monoclinic KTlO [C2/m, #12], -3.6% uniaxial strain along [010] | mBJ | hole eff. mass (directional harmonic avg.): 1.469 m_0
rhombohedral CoRh3Sb4S4 [R3, #146], on the lattice of CoRh3As4S4 | rSCAN | hole eff. mass (directional harmonic avg.): 0.374 m_0
triclinic CdPb5S2Se4 [P1, #1] | mBJ (remark: doubtful) | hole eff. mass (directional harmonic avg.): 0.200 m_0
tetragonal Pb2Hg2ZnTe5 [I-4m2, #119] | DFT (r2SCAN) | hole eff. mass (directional harmonic avg.): 0.463 m_0
orthorhombic MgHg2SSe2 [Cmc2_1, #36] | mBEEF | hole eff. mass (directional harmonic avg.): 0.297 m_0
rhombohedral Hg2Zn5S5Se2 [R3m, #160], +0.8% biaxial strain in the (0001) plane | DFT (PBEsol) | hole eff. mass (directional harmonic avg.): 0.278 m_0 | energy relative to the unstrained structure: 0.969 meV per atom | mean in-plane stress (negative in compression): 0.938 GPa
rhombohedral BaSrSbI [R3m, #160] | TASK | hole eff. mass (directional harmonic avg.): 0.911 m_0
C6Cl6 [P21/c] | rVV10 | hole eff. mass (directional harmonic avg.): 1.455 m_0
rhombohedral Mg4Zn3O7 [R-3m, #166] | mBJ | hole eff. mass (directional harmonic avg.): 1.581 m_0
monoclinic K2CeAg2S4 [C2/m, #12], -1.5% uniaxial strain along [001] | DFT (r2SCAN) (remark: doubtful) | hole eff. mass (directional harmonic avg.): 1.124 m_0
rhombohedral La2NiHgO6 [R-3, #148] | DFT (r2SCAN) | hole eff. mass (directional harmonic avg.): 1.085 m_0
orthorhombic GeClI [Pnma, #62], on the lattice of SnClI | rev-vdW-DF2 (remark: doubtful) | hole eff. mass (directional harmonic avg.): 0.779 m_0
orthorhombic In4CO4 [Cmc2_1, #36] | DFT (r2SCAN) (remark: doubtful) | hole eff. mass (directional harmonic avg.): 0.578 m_0
orthorhombic ordered Hf0.5Zr0.5OSe [Pmm2, #25] | rSCAN | hole eff. mass (directional harmonic avg.): 0.429 m_0
orthorhombic CH3BrClF [Pnma, #62] | rVV10 | hole eff. mass (directional harmonic avg.): 1.625 m_0
rhombohedral cadmium(II) telluride [R-3m, #166] | r2SCAN+D3(BJ) | hole eff. mass (directional harmonic avg.): 0.418 m_0 | G_H: 12.10 GPa | isotropic Young's modulus in the Voigt–Reuss–Hill (VRH) scheme: 30.89 GPa | C11: 58.58 GPa | C12: 24.57 GPa [observed: CdTe (F-43m): hole mass 0.72 m_e, shear modulus 14.2 GPa, Young's modulus 36.5 GPa (polycrystal, 298 K, hot-pressed Irtran)]
hexagonal La3CuZrS7 [P6_3, #173] | r2SCAN+SOC | hole eff. mass (directional harmonic avg.): 1.649 m_0
orthorhombic CZGS, +1.6% uniaxial strain along [010] | TASK | hole eff. mass (directional harmonic avg.): 0.700 m_0
alpha-krypton(II) fluoride | HSE06+D3 (remark: doubtful) | hole eff. mass (directional harmonic avg.): 4.184 m_0
monoclinic La2NiZnO6 [C2/m, #12] | vdW-DF-cx (remark: doubtful) | hole eff. mass (directional harmonic avg.): 3.275 m_0
orthorhombic Ba2SrTi3O9 [Amm2, #38], -3% biaxial strain in the (010) plane | DFT (r2SCAN) | hole eff. mass (directional harmonic avg.): 1.181 m_0
rhombohedral MgLa2GeO6 [R-3, #148], -3% biaxial strain in the (0001) plane | TASK (remark: doubtful) | hole eff. mass (directional harmonic avg.): 1.666 m_0
rhombohedral Cd6S5Te [R3, #146], +1% uniaxial strain along [1-100] | GLLB-SC | hole eff. mass (directional harmonic avg.): 0.399 m_0
C26H8F4N4S2 [P21/c], at 1 GPa | r2SCAN+D3(BJ) | hole eff. mass (directional harmonic avg.): 2.599 m_0
orthorhombic Ga5AlP2As4 [Pmm2, #25], +1.8% shear strain between [010] and [001] | DFT (PBEsol) | hole eff. mass (directional harmonic avg.): 0.155 m_0 | energy relative to the unstrained structure: 1.256 meV per atom | τ: 1.035 GPa
triclinic C9Fe3O9Te2 [P-1, #2], at 1 GPa | hybrid DFT (HSE06) (remark: doubtful) | hole eff. mass (directional harmonic avg.): 4.121 m_0
CdZnTe2 [Pm] | DFT (r2SCAN) | hole eff. mass (directional harmonic avg.): 0.263 m_0
rhombohedral AGS [R-3m, #166], +2.25% shear strain between [11-20] and [1-100] | DFT (PBEsol) | hole eff. mass (directional harmonic avg.): 0.556 m_0 | energy relative to the unstrained structure: 0.953 meV per atom | τ: 0.727 GPa
3R-Lu2CCl2 | TASK (remark: doubtful) | hole eff. mass (directional harmonic avg.): 1.082 m_0
beta-cristobalite silicon dioxide [I-42d, #122], +2.4% biaxial strain in the (100) plane | DFT (PBEsol) (remark: doubtful: two programs disagree under PBEsol) | hole eff. mass (directional harmonic avg.): 3.042 m_0
triclinic ordered Cd0.8Mg0.2Se0.1S0.1Te0.8 [P1, #1] | DFT (r2SCAN) | hole eff. mass (directional harmonic avg.): 0.276 m_0
monoclinic LaY4LuO9 [Cm, #8] | DFT (PBEsol) (remark: doubtful) | hole eff. mass (directional harmonic avg.): 3.539 m_0